{"compound": "SiPBr", "space_group": "Ima2", "system": "+3% uniaxial strain along [001]", "method": "PBE+D3(BJ)", "volume [Å³/atom]": 26.5}
{"compound": "LaN3O6", "space_group": "R3m", "system": "-2.4% biaxial strain in the (0001) plane", "method": "PBEsol", "strain normal to the (0001) plane [%]": 2.036}
{"compound": "CdHg4S5", "space_group": "I-4m2, no. 119", "system": "+1.5% [110] uniaxial strain", "method": "PBE", "volume [Å³/atom]": 26.9}
{"compound": "InGaAs2", "space_group": "P3m1, no. 156", "method": "PBEsol", "energy of formation [eV/atom]": -0.24}
{"compound": "Ba2CuFe2P4", "space_group": "Ibam, no. 72", "method": "PBE", "net moment [μB/atom]": 0.00}
{"compound": "rhombohedral aluminium carbide", "system": "+2% [0001] uniaxial strain", "method": "PBE+D3(BJ)", "energy relative to the unstrained cell [meV/atom]": 5.255, "uniaxial stress, positive in tension [GPa]": 7.008}
{"compound": "HfRuSe4", "space_group": "P4/mmm", "method": "PW91", "energy of formation [eV/atom]": -0.48}
{"compound": "YMn4Cu3O12", "space_group": "Im-3, no. 204", "measured": "saturation moment per atom 0.47 μB", "method": "PBE+U", "net moment [μB/atom]": 0.80}
{"compound": "Ba2TiTaO6", "space_group": "P4/mmm", "method": "MACE-MPA-0 (machine-learned potential)", "remark": "without LO-TO splitting", "top optical phonon [cm-1]": 485}
{"compound": "cubic dititanium carbide", "method": "GFN1-xTB (tight binding)", "volume [Å³/atom]": 12.7}
{"compound": "Al2PSb", "space_group": "P4/mmm, no. 123", "system": "pressurized to 3 GPa", "method": "r2SCAN+D3(BJ)", "density of states within about 0.2 eV of the Fermi level [states/eV per atom]": 0.448}
{"compound": "MgZnNBr", "space_group": "R3m, no. 160", "method": "RPBE+D3", "mean electron mass [m_e]": 0.15}